DFT results

When a complex of the O self-interstitial and Mo incorporated on the In sublattice (O_{i}–Mo_{In}) in bixbyite indium oxide (charge 0, spin 1/2, on the In site with 6 O at a mean 2.19 Å, about C1 symmetry, nucleus: In with 6 O at 2.13 to 2.31 Å, 3.31 Å from the atom with the most spin) is calculated with PBEsol on HSE06 geometries (remark: the isotropic part lacks core polarization), the ¹¹⁵In isotropic hyperfine constant is 233 MHz and the ¹¹⁵In anisotropic HF coupling A_aniso (A∥ = A_iso + 2A_aniso) is 4.31 MHz. We ran r²SCAN on HSE06 geometries on a complex of a P vacancy and S incorporated on the P sublattice (V_{P}–S_{P}) in zinc blende indium phosphide [F-43m, #216] (charge +1, spin 1/2, about C1 symmetry, nucleus: In with 4 P at 2.55 to 2.56 Å, 4.23 Å from the atom with the most spin) (remark: this charge is never the stable one; the isotropic part lacks core polarization; in a test radical the isotropic part was over 25% off the all-electron value) and found that its ¹¹⁵In isotropic hyperfine constant is 120 MHz and its ¹¹⁵In anisotropic HF coupling A_aniso (A∥ = A_iso + 2A_aniso) is 7.22 MHz. We ran DD-PBE0 on HSE06 geometries on a complex of Li incorporated on the Ga sublattice and In incorporated on the Ga sublattice (Li_{Ga}–In_{Ga}) in wurtzite gallium nitride (charge -1, spin 1/2, about Cs symmetry, nucleus: In with 4 N at 2.08 to 2.13 Å, part of the defect, 5.05 Å from the atom with the most spin) (remark: the isotropic part lacks core polarization) and found that its ¹¹⁵In isotropic hyperfine constant is -12.0 MHz and its ¹¹⁵In anisotropic HF coupling A_aniso (A∥ = A_iso + 2A_aniso) is 3.79 MHz. When a complex of substitutional Pt and substitutional In (Pt_{Si}–In_{Si}) in diamond cubic silicon (charge 0, spin 1/2, about Cs symmetry, nucleus: In with 3 Si at 2.54 to 2.55 Å and 1 Pt at 2.63 Å, part of the defect, 3.95 Å from the atom with the most spin) is calculated with PBEsol on HSE06 geometries (remark: the isotropic part lacks core polarization), the ¹¹⁵In isotropic hyperfine constant is -42.2 MHz and the ¹¹⁵In anisotropic HF coupling A_aniso (A∥ = A_iso + 2A_aniso) is 8.59 MHz. We ran PBEsol on HSE06 geometries on a complex of In incorporated on the Sn sublattice and In incorporated on the Sn sublattice (In_{Sn}–In_{Sn}) in rutile tin dioxide [P42/mnm, #136] (charge +1, spin 3/2, about C1 symmetry, nucleus: In with 6 O at 2.07 to 2.30 Å, part of the defect, 2.29 Å from the atom with the most spin) (remark: a lower, rearranged state exists; a state with opposed spins is lower; the ground state is unsure; not a gapped ground state in this method; the isotropic part lacks core polarization) and found that its ¹¹⁵In isotropic hyperfine constant is -42.6 MHz and its ¹¹⁵In anisotropic HF coupling A_aniso (A∥ = A_iso + 2A_aniso) is -0.44 MHz. When a N interstitial (N_{i}) in InGaZnO4 (IGZO) [P2/m, #10] (Ga and Zn ordered in rows, charge 0, spin 1/2, about Cs symmetry, nucleus: In with 5 O at 2.16 to 2.19 Å and 1 N at 2.18 Å, 2.18 Å from the atom with the most spin) is calculated with DFT-HSE06 (remark: the isotropic part lacks core polarization), the ¹¹⁵In isotropic hyperfine constant is -137 MHz and the ¹¹⁵In anisotropic HF coupling A_aniso (A∥ = A_iso + 2A_aniso) is -3.78 MHz. When a complex of Zn incorporated on the Ga sublattice and In incorporated on the Ga sublattice (Zn_{Ga}–In_{Ga}) in β-gallium oxide [C2/m, #12] (charge 0, spin 1/2, on the Ga site with 4 O at a mean 1.84 Å and the Ga site with 6 O at a mean 2.00 Å, about Cs symmetry, nucleus: In with 6 O at 2.07 to 2.20 Å, part of the defect, 3.7 Å from the atom with the most spin) is calculated with DFT-HSE06 (remark: the isotropic part lacks core polarization), the ¹¹⁵In isotropic hyperfine constant is -6.11 MHz and the ¹¹⁵In anisotropic HF coupling A_aniso (A∥ = A_iso + 2A_aniso) is -0.24 MHz. When a complex of N incorporated on the O sublattice and In incorporated on the Hf sublattice (N_{O}–In_{Hf}) in monoclinic hafnium oxide (charge +3, spin 1/2, on the O site with 3 Hf at a mean 2.08 Å, about C1 symmetry, nucleus: In with 6 O at 2.07 to 2.26 Å, part of the defect, 2.93 Å from the atom with the most spin) is calculated with PBEsol on HSE06 geometries (remark: the isotropic part lacks core polarization), the ¹¹⁵In isotropic hyperfine constant is -8.35 MHz and the ¹¹⁵In anisotropic HF coupling A_aniso (A∥ = A_iso + 2A_aniso) is 0.49 MHz.